DFT results

formula  space group  case  functional  remark  result
PbNbF6  Fm-3m  -  r2SCAN  -  average DOS within approximately ±0.4 eV of the Fermi level 1.028 states/eV per atom
TiCuSb  I4/mmm  neutral Ti vacancy, 30-atom cell  r2SCAN  -  average DOS within approximately ±0.4 eV of the Fermi level 0.511 states/eV per atom
Mg$_{14}$NiSn  P-6m2, no. 187  -  AM05  -  average DOS within approximately ±0.4 eV of the Fermi level 0.384 states/eV per atom
corundum-type titanium(III) oxide  -  Li$_{Ti}$ defect, 1 in 16  HSE06  doubtful: a missing or small moment may come from starting with too little spin, or none  average DOS within approximately ±0.4 eV of the Fermi level 0.153 states/eV per atom
hcp ruthenium  -  Ag$_{Ru}$ defect, 6.25% Ag  vdW-DF-C09  -  average DOS within approximately ±0.4 eV of the Fermi level 0.940 states/eV per atom
Co$_{7}$Ge$_{3}$Si  P3m1, no. 156  -  rev-vdW-DF2  -  average DOS within approximately ±0.4 eV of the Fermi level 1.165 states/eV per atom; degree of spin polarisation around E$_{F}$ -19.12 %; maximum spin magnetic moment on a single atom 0.825 μB
Ta$_{3}$Fe  Pm-3n, no. 223  -  PBEsol  -  average DOS within approximately ±0.4 eV of the Fermi level 0.743 states/eV per atom
YPd3Al2  P63/mmc  neutral C interstitial, 36-atom cell  r²SCAN+SOC  -  average DOS within approximately ±0.4 eV of the Fermi level 0.406 states/eV per atom
LiReO3  R3c  neutral Re vacancy, 40-atom cell  HSE06  -  average DOS within approximately ±0.4 eV of the Fermi level 0.252 states/eV per atom
TiCoGe  P31m  Pd substituting for Ge (next to 3 Co and 6 Ti), 1 in 9  r2SCAN  doubtful  average DOS within approximately ±0.4 eV of the Fermi level 0.534 states/eV per atom
Mn$_{2}$Fe$_{4}$Ga$_{2}$C  P4/mmm, no. 123  Pb$_{Ga}$ defect, 25% Pb  PBEsol  -  average DOS within approximately ±0.4 eV of the Fermi level 0.772 states/eV per atom; degree of spin polarisation around E$_{F}$ -37.85 %; net spin magnetisation per cell 23.28 μB; maximum spin magnetic moment on a single atom 2.299 μB
Hf4NbC2N3  C2/m  neutral N vacancy (next to 4 Hf and 2 Nb), 30-atom cell  r2SCAN  -  average DOS within approximately ±0.4 eV of the Fermi level 0.294 states/eV per atom